At the transition-state theory on r²SCAN+rVV10 level, the ligand transfer O* + NbCl5 → O-NbCl4* + Cl*, which hands Cl to a top Zn atom (originally bonded to 3 O) on pristine wurtzite ZnO(10-10) (1.34 nm² cell) (remark: not checked against measurements; a higher saddle may lie on the way) shows a log10 k_ads→TS (s⁻¹) at 150 °C, adsorbed state as reactant of 10.6, a log10 k_ads→TS (s⁻¹) at 250 °C, adsorbed state as reactant of 11.0 and a log10 k_ads→TS (s⁻¹) at 350 °C, adsorbed state as reactant of 11.3.
According to DFT (r2SCAN), diffusion of the Mo self-interstitial along the (114)[1-10] symmetric tilt grain boundary in C11b MoSi2 (remark: not checked against measurements; a path might leave an antisite behind) has an activation energy for migration along [1-10] of 2.38 eV.
At the HSE06 on r²SCAN+rVV10 geometries level, antipolar orthorhombic (Pbca) Hf0.5Zr0.5O2 with Ce on 6.25% of the cation sites (clamped to the polar phase's (001) plane at -3% biaxial strain, in its own lowest orientation, one quasi-random Hf15Zr15Ce2O64 cell) (remark: not checked against measurements) shows an energy relative to the polar o-phase (Pca2_1) film of -82.0 meV per formula unit.
According to ωB97M-V//ωB97X-D3(BJ), gaseous BCl(AsH3) (name: (arsine)chloroboron) has a B 2p AO contribution to the excess-electron MO (rearranged anion) of 62 %, a Cl 3p AO contribution to the excess-electron MO (rearranged anion) of 9 %, an As 4p AO contribution to the excess-electron MO (rearranged anion) of 8 %, a B 2s AO contribution to the excess-electron MO (rearranged anion) of 7 %, a contribution from outside the free atoms' occupied shells to the added electron's orbital in the rearranged anion of 11 % and a ⟨r²⟩^(1/2) of the extra electron's orbital in the rearranged anion of 2.0 angstrom.
At the transition-state theory on r²SCAN+rVV10 (no better than guessing on published processes) level, the initial uptake of MoCl5 after the inhibitor (dimethylamino)trimethylsilane (100 Pa; a layer with a one-molecule gap in each cell wherever it stays) on TiN(111) bearing a full monolayer of O on the next N sites, one third of them capped with H, vs. amorphous SiO2 at 4.1 OH/nm² (precursor at 10 Pa) (remark: this method missed its lab check on sticking probabilities; first steps on ideal surfaces, not a film's selectivity; one patch of a glass that a learned potential made; the slab has a lower form; this approach missed its lab check on selectivity; uptake on oxidised TiN is rough) shows a log10 of the uptake rate on oxidised TiN over that on SiO2 at 250 °C of 6.2.
At the hybrid DFT (HSE06) level, a N_O center in baddeleyite (zirconia) (on the 4e site with 3 Zr + 1 O neighbours at a mean 2.21 Å) (remark: a charge may not be stable; the host's gap may be too narrow; not checked against measurements) shows a trap level Et − Ev (0/+1) of 2.02 eV, a trap depth Ec − Et (0/+1) of 3.25 eV, a trap level Et − Ev (-1/0) of 2.06 eV and a trap depth Ec − Et (-1/0) of 3.21 eV.
At the DD-r²SCAN level, the Al_C-O_C associate in diamond (carbon) (in its lowest form at each charge) shows a ΔV_rel (q = -1, EF = EV) of 11.3 Å3, a charge-state -1 relaxation volume, Fermi level pinned to the conduction band edge of 10.4 Å3, a lower bound over defect orientations of the formation energy change per unit tensile biaxial strain in the (001) plane, charge -1, Fermi level at VBM of -727 meV/%, an upper bound over defect orientations of the formation energy change per unit tensile biaxial strain in the (001) plane, charge -1, Fermi level at VBM of -316 meV/%, a minimum ∂E_form/∂ε over orientations, uniaxial tension along [110] with lateral relaxation, charge state -1, Fermi level at Ev of -469 meV/% and a max ∂E_form/∂ε for [110] uniaxial stress, tension positive, maximum taken over orientations, charge state q = -1, εF = VBM of -89 meV/%.
According to rev-vdW-DF2, Rh(CH2CHCH2)3 adsorbed on Rh(111) precovered with 5.1 H per nm² (1.57 nm² cell) has a shortest C–Rh bond length between adsorbate and surface of 2.18 angstrom, a maximum Rh-C bond length within the adsorbate of 2.45 angstrom and a longest C–C bond in the adsorbed species of 1.46 angstrom.
At the r²SCAN + a Boltzmann size-effect model level, Al1 C2 Ta3 in P6_3/mmc, No. 194 (averaged over orientations, single crystal with fully diffuse surfaces) (remark: not checked against measurements; its bulk resistivity comes from a calculation that missed its lab check) shows an electrical resistivity as a 5 nm thin film at 295 K of 94.7 μΩ-cm, an electrical resistivity as a 10 nm thin film at 295 K of 64.1 μΩ-cm, an electrical resistivity as a 20 nm thin film at 295 K of 46.7 μΩ-cm and an electrical resistivity as a 50 nm thin film at 295 K of 35.0 μΩ-cm.
At the DFT (r2SCAN) level, wz-GaN with a cation-site Gd concentration of 33.3% (stress-free, one quasi-random Ga32Gd16N48 cell, uniform polarization reversal through the layered hexagonal structure) (remark: not checked against measurements) shows a ΔEsw (switching barrier) of 280.2 meV per formula unit and a ΔE(reversed − initial), same dopant site occupancy of 1.2 meV per formula unit.
According to DFT (r2SCAN), a Mn_Al center in α-alumina in R-3c, No. 167 (in its lowest form at each charge) (remark: not checked against measurements) has a ΔV_rel (q = +1, EF = EV) of 1.5 Å3 and a charge-state +1 relaxation volume, Fermi level pinned to the conduction band edge of 9.5 Å3.
According to r²SCAN+rVV10, SiCl4 adsorbed on fluorinated MgO(111), with 13.1 bridging F per nm² (coverage 1.09 per nm², intact) has a deformation energy of the surface of 0.00 eV, a ΔE_def of the adsorbate of 0.00 eV, an interaction energy between the distorted adsorbate and distorted surface of -0.34 eV, a nonlocal vdW term of the adsorption energy of -0.26 eV, a change in zero-point energy upon adsorption of 0.01 eV and a maximum harmonic frequency of the adsorbate of 617 cm^-1.
At the HSE06 + a hydrogenic model with r²SCAN's band mass level, a Ga_Zn center in ZnSe (zinc selenide) (remark: the host's gap may be too narrow; this method missed its lab check) shows a trap level Et − Ev (0/+1) of 2.40 eV and a trap depth Ec − Et (0/+1) of 0.02 eV. When ZnSe (F-43m) is measured, the defect level below the conduction band is 27.2 meV (for Ga, donor). When ZnSe (zincblende, F-43m) is measured, the defect level below the conduction band is 27.9 meV (for Ga, donor, Zn site, 1s ground state).
At the CCSD(T)//ωB97X-D3(BJ) level, the gas-phase electron-impact dissociative ionization VO2 + e⁻ → O⁺ + VO + 2e⁻ (remark: not checked against measurements; a large triples correction) shows a thermodynamic threshold energy at 0 K of 19.23 eV.
According to r²SCAN+rVV10//rev-vdW-DF2, the reaction ScI* → Sc* + I* on Al/Sc-terminated Al3Sc(111) precovered with 13.8 Al per nm² (1.16 nm² cell) (remark: the same calculation in rev-vdW-DF2 missed its lab check on clean surfaces' barriers; the saddle has no imaginary mode on a rigid slab) has a forward activation barrier from the adsorbed reactant of 1.15 eV and a reverse activation barrier from the separately adsorbed products of 0.03 eV.
At the rev-vdW-DF2 level, O2 adsorbed on bare Ni(111) (coverage 1.20 per nm², intact) (remark: at best metastable, as a reacted form is lower in r2SCAN+rVV10) shows a shortest bond from adsorbate O to surface Ni of 1.81 angstrom.
At the harmonic transition-state theory on rev-vdW-DF2 level, the step in which adsorbed TiCl4 and adsorbed SiCl3 react to give adsorbed TiCl3 and adsorbed SiCl4 on Si-terminated C54-TiSi2(111) (remark: this method missed its lab check on barriers; further bonds break past the saddle) shows a log₁₀(k1/s⁻¹), forward step, per site with θ = 1 for each adsorbed reactant, T = 200 °C of 1.9, a log₁₀(k1/s⁻¹), forward step, per site with θ = 1 for each adsorbed reactant, T = 300 °C of 3.9, a log₁₀(k1/s⁻¹), forward step, per site with θ = 1 for each adsorbed reactant, T = 400 °C of 5.2 and a log10 of the site-normalized backward rate constant in s⁻¹ at unit coverages, 300 °C of 9.3.
According to r²SCAN-D4//ωB97X-D3(BJ), the gas-phase electron-impact dissociative ionization IrOCl3 + e⁻ → Cl⁺ + IrOCl2 + 2e⁻ (remark: not checked against measurements) has a thermodynamic threshold energy at 0 K of 15.28 eV.
At the HSE06-D3(BJ)//r²SCAN+rVV10 with a ωB97M-V cluster correction level, the etch step (*Ge)(*GeH)2GeH + H2O(g) → (*Ge)(*GeH)GeH(OH) + *GeH2 (H2O breaking the Ge-Ge chain bond) on Ge(110) with a single hydrogen atom chemisorbed on each first-layer germanium atom (1.36 nm² cell) (remark: r2SCAN+rVV10 missed its lab check on barriers) shows a reaction barrier measured from the adsorbed initial state of 2.00 eV, an ETS (relative to separated reactants) of 1.87 eV, a reverse barrier of 0.95 eV and an overall activation barrier ΔE‡ (largest uphill difference between any state and a subsequent one) of 2.00 eV.
According to ωB97M-V without VV10//ωB97X-D3(BJ), gaseous RhCp(CNMe) (name: (cyclopentadienyl)(methyl isocyanide)rhodium) (remark: a ground state's spin is unsure) has a molecular dipole moment of 4.47 D.
According to r²SCAN+rVV10//rev-vdW-DF2, the surface reaction CH3C(CH3)(O)N_ads → CH3C(CH3)N_ads + O_ads on single-crystal Cu(111) (remark: not checked against measurements) has a reaction energy relative to isolated adsorbed species, without coadsorbate interactions of -0.66 eV.
At the DFT (LDA) level, anatase TiO2:Sc (4 Sc replacing Ti, 2 O vacancies, 8-formula-unit cell) (lowest arrangement found, stress-free, space group C2/m, the ideal anatase cell's axes a ≤ b, single domain at 0 K and fixed strain) (remark: the same calculation in r2SCAN+rVV10 missed its lab check; the anatase cell is partly reconstructed) shows an avg. static dielectric constant κ of 15.4, a static dielectric constant ε0 in the a direction of 13.2, a static permittivity in the b direction of 15.9 and a total (ionic + electronic) dielectric constant in the c direction of 17.1.
According to optB88-vdW on rev-vdW-DF2 geometries, an ordered monolayer of the alcohol C8H18O (R-OH → RO* + H*, R = octyl, H* on a surface anion) on bare monoclinic HfO2(-111) (4.58 molecules per nm², 2 per cell) (remark: this kind of calculation missed its lab check; such changes were mostly too negative; protons moved, so the layer isn't quite the equation's product) has a surface-dipole contribution to the work function change on coating (vacuum-level step, no band bending) of -1.50 eV.
At the DFT (LDA) level, wurtzite Ga0.75Sc0.25N with In on 4.17% of the cation sites (stress-free, one quasi-random Ga34Sc12In2N48 cell) (remark: not checked against measurements) shows an ε11^S (static, ⊥ c) of 10.76 and a static dielectric constant parallel to c at constant strain, ε∥^S of 12.91.
According to RPBE, Ge2 Ni3 Sr1 in P6_3/mmc, No. 194 has a unit cell dimension a of 4.1052 angstrom and a c lattice constant of 14.431 angstrom.
At the ωB97M-V//ωB97X-D3(BJ) level, the gas-phase ion-pair dissociation e⁻ + Si(CF3)F → Si(CF3)⁺ (rearranged) + F⁻ + e⁻ (remark: not checked against measurements) shows a thermodynamic threshold energy at 0 K of 9.36 eV.
At the PBEsol ΔSCF on r²SCAN+rVV10 geometries level, an In atom (in C2H6InO3; bonded to 2 O and C, and to 2 O of the surface) of the adsorbed product of the step O-InMe2* + O3 → O-InMe(OOOMe)* (earlier: InMe3 binds at O-H and loses Me as CH4) on (101) face of alpha-cristobalite SiO2 carrying 4.9 hydroxyls per square nanometre as single silanols (coverage 0.61 per nm²) (remark: not checked against measurements; the product may have lower forms) shows a ΔBE(In 3d5/2) vs. In bonded to 3 C in InMe3(g) of 0.39 eV.
At the rev-vdW-DF2 level, Ta(N(CH3)2)2(NH3) adsorbed on N-terminated ε-TaN(10-11) shows a maximum Ta-N bond length within the adsorbate of 2.25 angstrom and a maximum C-N bond length within the adsorbate of 1.48 angstrom.
At the RPBE//r²SCAN+rVV10 level, the reaction toluidine → C7H8N* + H* (by N-H scission; toluidine = p-toluidine) on clean Mo(110) (1.12 nm² cell) (remark: r2SCAN+rVV10 missed its lab check on barriers) shows an energy barrier with respect to the adsorbed state of 0.85 eV and an apparent activation energy relative to the separated reactants of -0.32 eV.
At the LC-ωPBE-D3(BJ)/SMD//B3LYP-D4 level, the aqueous cleavage of the Si-O bond of Si(OSi(OH)3)F2-OSi(OH)3 (a cluster model of SiO2) by F⁻ (3 further explicit waters, etchant at 1 mol/L, an alternative to the lowest path found, associative path) (remark: this method missed its lab check) shows a Gibbs energy of activation at 25 °C taken as the largest increase from the reactants or any preceding minimum of 56.2 kJ/mol.
According to r²SCAN+rVV10, a short-circuited metal-ferroelectric-metal capacitor with (001)-oriented Pca21 Hf0.5Zr0.5O2 and CoAl(110) electrodes (8 cation planes thick, ordered alloy, CsCl-type CoAl strained to fit the film, abrupt single-domain model, polarization counted from cubic fluorite, planes counted from the interface that the polarization points away from) (remark: not checked against measurements; the electrode is strained by up to 6.9%) has an out-of-plane polar offset Δz(cation–anion) at cation plane 2 of 0.33 angstrom, an out-of-plane polar offset Δz(cation–anion) at cation plane 3 of 0.34 angstrom, an out-of-plane polar offset Δz(cation–anion) at cation plane 4 of 0.34 angstrom, an out-of-plane polar offset Δz(cation–anion) at cation plane 5 of 0.35 angstrom, an out-of-plane polar offset Δz(cation–anion) at cation plane 6 of 0.35 angstrom and an out-of-plane polar offset Δz(cation–anion) at cation plane 7 of 0.37 angstrom.
At the DFT (r2SCAN) level, a freestanding (110) thin film (t = 1.24 nm) of CoSi (cobalt monosilicide) in P2_13, No. 198 (24 atomic layers, both faces Si-terminated and cut 0.58 Å above the next Co/Si layer, 300 K, current along [1-10]) (remark: not checked against measurements; magnetic here, unlike the bulk, perhaps spuriously; functionals differ widely on its moments) shows a ballistic electrical conductance per unit transverse length of 2.10 G₀/nm, a Sharvin conductance per unit area of 0.132 ×10¹⁵ S/m², a ballistic conductance per area normalized to the bulk value of 2.00, a ratio of electrical conductivity to that of the bulk for a common constant relaxation time of 2.25 and a majority-spin fraction of the ballistic conductance of 62 %.